First-principles data

At the harmonic transition-state theory on optB88-vdW//rev-vdW-DF2 level, the reaction Mo(PhEt)2* + O* → Mo(cyclo[C(CHCH3)CHCHCHCHCH])(PhEt)* + OH* on Mo(110) precovered with 4.6 O per nm² (1.75 nm² cell, PhEt: ethylbenzene) (remark: the same calculation in rev-vdW-DF2 missed its lab check on clean surfaces' barriers; may be too fast, as any rise to the separated fragments isn't counted) shows a common logarithm of the rate constant of the forward reaction in s⁻¹ per site, at 200 °C and unit coverages of -3.7, a common logarithm of the rate constant of the forward reaction in s⁻¹ per site, at 300 °C and unit coverages of -0.9 and a common logarithm of the rate constant of the forward reaction in s⁻¹ per site, at 400 °C and unit coverages of 1.2.

According to ωB97X-D3(BJ), SiBr4 + AlH(CH3)2 → SiHBr3 + Al(CH3)2Br (gas-phase ligand exchange) has a ΔSr(T = 298 K, P = 1 bar) of 15.9 J/(mol K) and a ΔZPE_rxn of 6.9 kJ/mol.

At the B2GP-PLYP-D3(BJ)//ωB97X-D3(BJ) level, the gas-phase dissociative electron attachment e⁻ + MoOCl(OMe) → MoCl(OMe) + O⁻ (remark: not checked against measurements) shows a thermodynamic threshold (T = 0 K) of 5.57 eV.

According to r²SCAN+rVV10//rev-vdW-DF2, adsorbed SiHI2 on Si-terminated tetragonal WSi2(112) (remark: the same calculation in rev-vdW-DF2 missed its lab check; some starts fell apart, so it may be short-lived) has a ΔE_form with HI, SiH4 and H2 gases as the energy reference of -2.84 eV.

At the transition-state theory on ωB97M-V//r²SCAN+rVV10 level, the ligand transfer F* + SiCl2(CH3)2 → Cl* + SiFCl(CH3)2, which hands Cl to the added Zr atom (originally bonded to 6 F) on β-ZrF4(100) bearing one additional ZrF4 unit (simulation cell with a 1.54 nm² cross-section parallel to the surface) (remark: r2SCAN+rVV10 missed its lab check on barriers) shows a log10 of the pseudo-first-order rate constant in s⁻¹ per free site, from the gas at 1 Torr and 150 °C of -1.0, a log10 of the pseudo-first-order rate constant in s⁻¹ per free site, from the gas at 1 Torr and 250 °C of -0.8, a log10 of the pseudo-first-order rate constant in s⁻¹ per free site, from the gas at 1 Torr and 350 °C of -0.7, a log10 of the rate coefficient in s⁻¹ for crossing the activation barrier from the adsorbed state, 150 °C of 4.3, a log10 of the rate coefficient in s⁻¹ for crossing the activation barrier from the adsorbed state, 250 °C of 5.8 and a log10 of the rate coefficient in s⁻¹ for crossing the activation barrier from the adsorbed state, 350 °C of 6.7.

At the PBE0-D3(BJ) level, the gas-phase reaction Zn(C2H5)I → Zn(C2H5) + I (remark: not checked against measurements) shows a reaction enthalpy ΔrH at T = 298 K of 327.3 kJ/mol and a ΔS at 298 K and 1 bar of 131 J/(mol K).

At the harmonic transition-state theory on rev-vdW-DF2 level, the reaction PO* → O* + P* on Al/Rh-terminated RhAl(110) (remark: this method missed its lab check on barriers) shows a log10 of the forward rate constant in s⁻¹ at 200 °C of 7.1, a log10 of the forward rate constant in s⁻¹ at 300 °C of 8.1, a log10 of the forward rate constant in s⁻¹ at 400 °C of 8.8 and a base-10 logarithm of the per-site reverse rate constant in s⁻¹ at 300 °C and unit coverages of 8.0.

At the PBEsol (partly with r²SCAN force constants) + T-matrix and Boltzmann transport level, a substitutional Sn impurity at the Ga site in beta-gallium(III) oxide (space group C2/m) (octahedrally coordinated Ga site, q = +1, defect density 1e20 cm⁻³, without phonon-carrier scattering) (remark: the same calculation in r2SCAN missed its lab check on dopants that give free carriers; the defect's scattering is probably a little low) shows an average defect scattering rate of 1.5 THz phonons from the force-constant difference alone of 0.30 ns⁻¹, an average defect scattering rate of 2 THz phonons from the force-constant difference alone of 1.6 ns⁻¹, an average defect scattering rate of 3 THz phonons from the force-constant difference alone of 5.7 ns⁻¹, an average defect scattering rate of 4 THz phonons from the force-constant difference alone of 17 ns⁻¹ and an average defect scattering rate of 6 THz phonons from the force-constant difference alone of 25 ns⁻¹.

According to r2SCAN, Hf migration by the interstitial mechanism in monoclinic ZrO2 (space group P21/c) (path: the lowest for long-range travel along one line, charge +4) (remark: a rival form or path lies close; not checked against measurements) has a migration volume (positive if pressure raises the barrier) of 11.4 Å³, a biaxial strain sensitivity of the activation energy for migration, (001) plane, tension positive of 109 meV/% and a strain coefficient of the migration energy under uniaxial tension along [100] of -96 meV/%.

At the r2SCAN level, the complex formed by a substitutional Sn impurity at the Ga site and a missing O atom in InGaZnO4 (IGZO) (space group P2/m) (cations ordered, O site, first shell of 1 Ga + 3 In with mean distance 2.15 Å, m_tot = 0 μB at q = +3 and 1 μB at q = +2, metastable (not lowest-energy) state at q = +2) (remark: one charge is never the lowest (negative U); the pair isn't bound at some charges) shows a ΔQ (+3/+2) of 7.16 amu^½ Å and a maximum ionic displacement between the +3 and +2 charge states of 0.71 angstrom.

At the LDA level, ZrO2 (polar orthorhombic Pca2₁) doped with Mg on 9.38% of the cation sublattice and charge-balanced by vacancies on 4.69% of O sites (0 GPa, Zr29Mg3O61 quasirandom supercell, single configuration, single domain, 1-axis on the long axis, 3-axis on the polarization vector as defined from cubic fluorite) (remark: not checked against measurements; a more distorted form of the stress-free polar phase is lower) shows an e31 of 2.44 C m⁻², an e32 of -0.97 C m⁻², an e15 of 0.35 C m⁻² and an e24 of 1.25 C m⁻².

According to optB88-vdW//rev-vdW-DF2, the reaction Ir(MeCp)(chd)(g) + 63/2 O3(g) → Ir(s) + 12 CO2(g) + 63/2 O2(g) + 15/2 H2O(g) (chd: 1,3-cyclohexadiene) (remark: this method missed its lab check, putting depositions too far uphill) has an electronic energy of reaction of -109.21 eV, a Gibbs reaction energy at 200 °C, all gases at 1 bar each of -121.53 eV, a Gibbs reaction energy at 300 °C, all gases at 1 bar each of -124.22 eV and a Gibbs reaction energy at 400 °C, all gases at 1 bar each of -126.84 eV.